Q: What does HSE06 give for BaCaMnO$_{4}$ (space group I4mm, no. 107) (+1% uniaxial strain parallel to [001])?
A: The volume is 13.3 Å³ per atom.

Q: What does HSE06 give for Fr3HF2 (space group P-3m1)?
A: The density is 6.243 g/cm³, the mean distance to the nearest neighbour is 3.138 Å, the lattice constant a is 4.457 Å, the lattice constant c is 10.95 Å and the mean distance from the F site to its 6 nearest neighbours is 3.123 Å.